Calculated properties

Compound & Space group & Case & Method & Remark & Result \\
\hline
orthorhombic Ga$_{4}$PdLa & Cmcm, #63 & (110) surface, 12.5 Å film & PBEsol & - & E$_{vac}$ − E$_{F}$ 3.5 eV \\
Zr2Ru3NiGe3 & Amm2 & - & PBEsol & - & volume 15 A^3/atom \\
NdRu2Ge2 & I4/mmm & (100) surface, 6.3 Å film & r²SCAN & 4f levels left out & calculated band gap 0.0 eV \\
SrAl2 & P6/mmm & (11-20) surface, 6.9 Å film & LDA & - & near-Fermi-level density of states (DOS, window half-width ≈ 0.2 eV) 0.880 states/eV per atom \\
monoclinic Cu$_{9}$YCa$_{2}$ & C2/m, #12 & Va$_{Ca}^{0}$, 36-atom cell, from the pure elements & rev-vdW-DF2 & doubtful: it includes the strain energy of another functional's geometry & E$_{form}$ 1.0 eV \\
monoclinic CaRbBrI$_{2}$ & P2$_{1}$/m, #11 & S$_{Br}$, 1 in 6 & HSE06 & doubtful: the result may have an error that comes from the set-up or the analysis & maximum local spin moment 0.738 Bohr magnetons \\
monoclinic Al$_{5}$P$_{2}$As$_{3}$ & C2, #5 & (100) surface, 17.7 Å film & r²SCAN & - & surface energy 1.7 J m-2 \\
NbV2W3Mo6 & Cmmm & - & PBEsol & - & near-Fermi-level density of states (DOS, window half-width ≈ 0.4 eV) 0.553 states/eV per atom; G$_{H}$ 117.8 GPa; Hill-averaged Young's modulus 308.2 GPa; Poisson's ratio (Hill) 0.308; v$_{L}$ (polycrystal) 5.938 km/s; polycrystalline shear wave velocity 3.129 km/s \\
hexagonal CuYCd & P-62m, #189 & - & OFR2 & - & volume 20 A^3/atom \\
orthorhombic CoCr$_{2}$C & Pnma, #62 & (100) surface, 7.7 Å film & PBEsol & - & nearest-neighbor distance averaged over all atoms 1.957 Å; vertical distance between the film's topmost and bottommost nuclei 6.967 Å; shortest interatomic distance 1.857 Å \\
monoclinic In$_{7}$P$_{6}$As & Cm, #8 & - & PET-OMat-S (machine-learned potential) & - & G$_{H}$ 30.30 GPa; Hill-averaged Young's modulus 77.14 GPa; Poisson's ratio (Hill) 0.273; Vickers hardness predicted by an empirical model 4.576 GPa \\
rhombohedral Ni$_{6}$Pt & R-3, #148 & - & PET-OMat-S (machine-learned potential) & - & G$_{H}$ 85.82 GPa; Hill-averaged Young's modulus 226.2 GPa; elastic stiffness coefficient c$_{11}$ 344.1 GPa; elastic stiffness coefficient c$_{12}$ 150.3 GPa; elastic stiffness coefficient c$_{13}$ 127.6 GPa; elastic stiffness coefficient c$_{33}$ 366.2 GPa \\
tetragonal NiPt$_{2}$Fe & P4mm, #99 & Va$_{Pt}^{0}$ (next to 4 Ni and 8 Pt), 32-atom cell & r²SCAN & - & near-Fermi-level density of states (DOS, window half-width ≈ 0.4 eV) 0.827 states/eV per atom; spin polarization near E$_{F}$ -50.39 %; total magnetic moment per cell 36.62 Bohr magnetons; maximum local spin moment 3.332 Bohr magnetons \\
orthorhombic Sn$_{4}$Sr$_{8}$PO$_{15}$ & Cmm2, #35 & - & r2SCAN+D3(BJ) & - & maximum local spin moment 0.501 Bohr magnetons \\
CsCl-type ThSb & - & (110) surface, 10.8 Å film & r2SCAN+SOC & - & near-Fermi-level density of states (DOS, window half-width ≈ 0.2 eV) 0.871 states/eV per atom \\
cubic VNb$_{3}$ & Fm-3m, #225 & (110) surface, 4.5 Å film & PBEsol & - & near-Fermi-level density of states (DOS, window half-width ≈ 0.2 eV) 1.463 states/eV per atom \\
rhombohedral Cu$_{2}$Sb$_{3}$ & R-3c, #167 & - & HISS & - & calculated band gap 0.0 eV \\
tetragonal In$_{3}$CuLa & I4mm, #107 & (100) surface, 6.8 Å film & WC & doubtful & near-Fermi-level density of states (DOS, window half-width ≈ 0.2 eV) 0.587 states/eV per atom \\
Rh3Pt5 & C2 & neutral Rh-on-Pt antisite (next to 4 Pt and 8 Rh), 32-atom cell, Pt-rich & PBEsol & - & E$_{form}$ 0.0 eV \\
rhombohedral ZrHf$_{2}$N$_{2}$ & R3m, #160 & - & r²SCAN & - & length of lattice vector a 3.215 Å; lattice constant c 23.74 Å \\
tetragonal Nb$_{2}$ZrCaO$_{8}$ & I-4m2, #119 & - & mBJ & - & CBM effective mass 0.97 mₑ \\
trigonal MoZrS$_{4}$ & P-3m1, #164 & - & HSE06 & - & near-Fermi-level density of states (DOS, window half-width ≈ 0.4 eV) 0.164 states/eV per atom \\
tetragonal ZnSc$_{2}$Mg & P4mm, #99 & (110) surface, 11.1 Å film & AM05 & - & near-Fermi-level density of states (DOS, window half-width ≈ 0.2 eV) 1.187 states/eV per atom \\
gamma-Nb4N3 & I4/mmm & Pb substituting for Nb (5-fold site), 25% Pb & PBEsol+DMFT & - & largest paramagnetic-state d-shell local moment at long times 0.157 Bohr magnetons; maximum equal-time d-shell moment 1.644 Bohr magnetons \\